First-principles data

formula & method & remark & (0/-2) transition level SD over void-adjacent sites [eV] & (0/-1) transition level SD over void-adjacent sites [eV] & (-1/-2) transition level SD over void-adjacent sites [eV] \\
\hline
O₂ as a molecular interstitial in an amorphous InGaZnO₄ model obtained by cooling at 3 K ps⁻¹ & r2SCAN & a learned potential made the glass; not checked against measurements, and a related check on crystals missed & 0.16 & 0.18 & 0.22 \\
interstitial O₂ molecule in amorphous In-Ga-Zn oxide (In:Ga:Zn = 1:3:2) & r2SCAN & a learned potential made the glass; not checked against measurements, and a related check on crystals missed & 0.26 & 0.34 & 0.28 \\